crystal; symmetry; functional; remark; energy per atom referenced to the P63/mmc structure [meV per atom]
BN; P-6m2; non-SCC DFTB+LJ (tight binding); doubtful: it includes the strain energy of another functional's geometry; 3434